DFT results

| crystal | space group | system | method | remark | result |
|---|---|---|---|---|---|
| atomic H adsorbed on Ru(10-15) precovered with 2.4 PhEt per nm² | - | 1.69 nm² cell, PhEt: ethylbenzene | optB88-vdW//rev-vdW-DF2 | the same calculation in rev-vdW-DF2 missed its lab check on clean surfaces | energy of formation from H₂(g) -0.58 eV |
| β-Ga₂O₃ | C2/m | Ge_Ga–Be_Ga center, lowest-energy structure taken separately for each charge | HSE06 | the supercell may bias an open shell's anisotropy; not checked against measurements | P_min (q = +1, EF at VBM), lowest principal value of the elastic dipole tensor Pij (P > 0 for expansion) -11.0 eV; elastic dipole tensor, middle principal component, q = +1, EF at VBM, positive if the defect expands the lattice -9.7 eV; most positive principal value of the elastic dipole tensor for charge state +1, Fermi level pinned at the VBM (positive for an expansive defect) -5.6 eV |
| clean GaN(101̄0) surface | - | ordered monolayer of the alcohol C4H10O (R-OH → RO* + H*, R = butyl, H* on a surface anion), 3.04 molecules per square nanometre, with 1 in the computational cell | r2SCAN+rVV10 on rev-vdW-DF2 geometries | this kind of calculation missed its lab check; such changes were mostly too negative | coating-induced vacuum level shift without band bending -0.30 eV |
| MgZn3Se4 | P-43m | O on Se's site, an ordered alloy, in the growth that favours it most, with chemical potentials relative to the elements of -3.04 eV for O and -0.04 eV for Se | r2SCAN with HSE06 band edges | not checked against measurements | formation energy E_f of the defect with charge +2 for a Fermi level at the top of the valence band 3.15 eV; formation energy E_f of the defect with charge 0 for a Fermi level at the top of the valence band 2.18 eV; formation energy E_f of the defect with charge -1 for a Fermi level at the top of the valence band 5.39 eV; formation energy E_f of the defect with charge -2 for a Fermi level at the top of the valence band 8.19 eV; formation energy (EF = Eg/2) 2.18 eV |
| NiSi₂ | Fm3̄m | random distribution of Cl on the Si sublattice, 2.9 defects per 100 lattice sites, i.e. 4% of the Si sublattice | LDA on PBEsol geometries | many defects may have changed form on relaxing | Fermi-level DOS per atom 0.29 states/(eV atom) |
| TiClI₃ + HCl → TiCl₂I₂ + HI (gas-phase protonolysis) | - | - | ωB97M-V//ωB97X-D3(BJ) | this method missed its lab check on transition metals' reaction enthalpies | heat of reaction ΔH at 298 K -14.3 kJ/mol; ΔG_rxn (100 °C, 1 bar) -18.0 kJ/mol; ΔG_rxn (200 °C, 1 bar) -19.4 kJ/mol; ΔG_rxn (300 °C, 1 bar) -20.8 kJ/mol; ΔG_rxn (400 °C, 1 bar) -22.2 kJ/mol |
| TiN | Fm-3m | Y migration by the vacancy mechanism, on Ti's site, paired with a vacancy of Ti | r²SCAN | - | Q_Bader(Y), lowest-energy state 1.85 e; magnetic moment of Y in the lowest-energy state 0 μB; defect relaxation volume in the ground state 6.8 Å³; closest Y-N contact in the lowest-energy structure 2.21 angstrom |
| densified a-SiO₂ | - | reaction Si-O + NH3 → Si-NH2 + H-O of one molecule with one Si-O bond, scission of one 1.63 Å bond chosen for its low-energy product, with 4 O around the attacked silicon and 2 Si subtending 138° at the leaving oxygen | r2SCAN+rVV10 | barely checked against measurements; the glass is a bond-switching model; probably about 0.2 eV too low, to judge by coupled cluster on molecules | transition-state energy relative to the gas-phase molecule and pristine glass 1.10 eV |
| a-InGaZnO (In:Ga:Zn = 1:3:6) | - | O atom (bonded to 1 In and 3 Zn at 1.89 to 2.23 Å), pristine, quenched model 5 | HSE06 on r2SCAN geometries | such values missed their lab check; a learned potential made the glass | ¹⁷O NMR quadrupolar coupling parameter C_Q -1.18 MHz |
| Ru/o-Hf₀.₅Zr₀.₅O₂/Ru stack in short circuit ((111)-oriented Pca2_1 film, (0001)-oriented metal) | - | film of 6 cation layers, cation-ordered alloy, lattice-matched hcp Ru, sharp interfaces and one domain, cubic fluorite as the P = 0 reference, first metal plane of the top electrode made of Nb, P down, away from the top interface | HSE06 band edges on the r2SCAN+rVV10 line-up | this method missed its lab check | electron Schottky barrier height with polarization pointing away from the interface 1.39 eV; electron barrier height for polarization directed toward the interface 2.43 eV; p-type Schottky barrier with polarisation pointing away from the interface 4.37 eV; p-type SBH (polarization into the interface) 3.33 eV |
| Rh atom dissolved interstitially in amorphous Ge₂As₃Se₅ | - | net charge 0, mean of per-cell minimum-energy sites | PBEsol on r2SCAN geometries | not checked against measurements; a learned potential made the glass; charge or spin leaves the guest in some cells; the guest binds to a flaw of the glass in some cells; the glass settled further in some cells | E_sol (ref. bulk Rh) -0.18 eV; incorporation energy relative to an isolated Rh atom -6.85 eV |
| amorphous In-Ga-Zn oxide (In:Ga:Zn = 2:3:1) | - | O atom (bonded to 3 In and 1 Ga at 1.91 to 2.44 Å), defect-free, quenched sample 8 | HSE06 on r2SCAN geometries | such values missed their lab check; a learned potential made the glass | ¹⁷O NMR quadrupolar coupling parameter C_Q 3.15 MHz |
| F on O's site in amorphous In-Ga-Zn oxide (In:Ga:Zn = 10:1:1) | - | charge +1, as a fluoride ion, with F bonded to Zn at 2.00 Å, In at 2.21 Å, In at 2.45 Å | r²SCAN | a learned potential made the glass | highest harmonic vibrational frequency of the defect atoms (host fixed) 419 1/cm; net Bader charge of that fluorine atom -0.81 e |
| amorphous In-Ga-Zn oxide (In:Ga:Zn = 1:4:1) | - | Ga atom (bonded to 4 O at 1.82 to 1.88 Å) (the highest in coupling of 3 such), defect-free, quenched sample 6 | r²SCAN | such values missed their lab check; a learned potential made the glass | gallium-71 quadrupolar coupling C_Q 31.6 MHz; EFG tensor asymmetry 0.46 |
| [Hf(C₇H₅O₂)(OH)₃(H₂O)₂] (solvent: water) | - | distorted pentagonal bipyramidal, singlet, ligand bound by 2 carboxyl O; ligand, in any protonation state: benzoate | ωB97M-V/SMD//B3LYP-D4 with no outer waters | - | Wiberg bond order, Hf–carboxyl O (minimum) 0.31; highest Hf–O(carboxyl) Wiberg bond order 0.32; lowest Hf–OH Wiberg bond index 0.76; highest WBI among the Hf–OH bonds 0.83; lowest Wiberg index between hafnium and an aqua ligand 0.29; highest Wiberg bond index (WBI) between Hf and a coordinated water molecule 0.31 |
| scandium-doped wurtzite Zn₀.₆₇Mg₀.₃₃O (8.33% of the cation sites) with 4.17% compensating cation vacancies | - | zero stress, one Zn₂₆Mg₁₆Sc₄O₄₈ special quasirandom structure (SQS), single-domain | r²SCAN | not checked against measurements | piezoelectric coefficient e31 -0.43 C/m²; piezoelectric coefficient e15 -0.32 C/m²; e31,f -2.17 C/m² |
| hydroxylated m-ZrO₂(1̄11) slab with 4.5 bridge-bonded OH per nm² of surface | - | Si atom (bonded to 4 O, and to O of the surface) of intact adsorbed Si(OEt)4, adsorbed at an areal density of 0.75/nm² | HSE06 ΔSCF on r2SCAN+rVV10 geometries | its lab check passed, but had no case like this; a bond of the surface opens | Si 2p3/2 core-level binding energy (CLBE, from the surface's pre-adsorption vacuum level, aligned to one measured peak) 107.73 eV |
| Co | P6₃/mmc | (0001) cleavage through a layer of substitutional Bi on Co sites, Bi coverage 4.78 atoms nm⁻² or 1 per 4 primitive 1×1 cells, no net cell charge, cleavage through a 1.98 Å interlayer gap | GGA-PBEsol | - | decohesion energy without relaxation at a separation of 2.2 Å beyond the equilibrium interplanar spacing 3.391 J/m2; energy per unit area to pull the two halves far apart without relaxation 3.627 J/m2 |
| monoclinic HfO2 | P21/c | Sc on Hf's site next to Si on Hf's site, charge -2, spin 1/2, about C1 symmetry, nucleus: O with 3 Hf at 2.06 to 2.15 Å, 2.78 Å from the atom with the most spin | HSE06 | - | ¹⁷O A_iso -28.5 MHz; axial component of the ¹⁷O hyperfine tensor, (A∥ − A_iso)/2 -2.76 MHz; eQV_zz/h at the ¹⁷O nucleus -0.76 MHz; asymmetry parameter of the electric-field-gradient (EFG) tensor 0.63; site spin magnetisation (Voronoi-cell integration) 0.035 electrons; integrated s spin density inside the atomic PAW sphere 0.003 electrons |
| reaction Mo(N(CH3)2)4* + O* → Mo(CH3NCH2)(N(CH3)2)3* + OH* on Mo(321) precovered with 10.8 O per nm² | - | cell cross-section 1.67 nm^2 | rev-vdW-DF2 | this method missed its lab check on clean surfaces' barriers; the layer rearranges into a higher form than its reference, and a lower one may exist | barrier height from the separately adsorbed reactants 1.24 eV |
| Al2O3 on 4H-SiC(0001) | - | O atom (bonded to 3 Al at 1.79 to 1.96 Å; 4.8 Å from the defect's centre; 4.0 Å into the amorphous Al2O3 from the interface at the C face (000-1) of 4H-SiC) at an O vacancy (charge -2; 1.8 Å into the amorphous Al2O3 from the interface at the C face (000-1) of 4H-SiC) in a stack | HSE06 ΔSCF | atoms' shifts narrowly missed their lab check; one small model of the interface | EB(O 1s, with defect) − EB(O 1s, same atom without defect) -0.54 eV |
| H2 adsorbed on Al-terminated RuAl(100) precovered with 3.7 N(CH3)2 per nm² | - | 1.07 nm² cell | r2SCAN+rVV10//rev-vdW-DF2 | the same calculation in rev-vdW-DF2 missed its lab check on clean surfaces; the layer rearranges into a lower form than its reference | adsorption energy E_ads (negative = bound) -0.05 eV; change in adsorption energy relative to the clean surface (positive = weaker binding) 0.00 eV |
| otherwise bare InAs(110) | - | reaction H2(g) + CH3* → H* + CH4(g) (exchange with a surface group; the molecule's H atom bonds to the surface group's C atom, and the rest of the molecule stays on the surface) at a surface In atom, co-adsorbed H on an adjacent As, slab supercell with 1.57 nm² surface area per side | ωB97M-V//r2SCAN+rVV10 | not checked against measurements | activation energy from the adsorbed state 1.61 eV; saddle-point energy relative to the separated reactants 1.48 eV; reverse barrier height with respect to the products in their adsorbed state 1.84 eV; overall energy barrier including desorption (largest rise from any state to a later one) 1.61 eV |
| bare, distorted (100) surface of cubic TaN | - | Cl atom (bonded to Si) of intact adsorbed Si2Cl6, adsorbed at an areal density of 0.65/nm² | RPBE ΔSCF on r2SCAN+rVV10 geometries | not checked against measurements; the thin slab distorts; the surface is metastable, as it has a lower form; partly dissociated, with a bond stretched by over 18%; the slab is probably too thin, so it may be 0.4 eV off; a charge-transfer final state, so the main line may lie higher | Cl 2p3/2 BE shift (after adding the work function of the surface without adsorbates, reference: Cl attached to Si in Si₂Cl₆ vapor) -3.39 eV |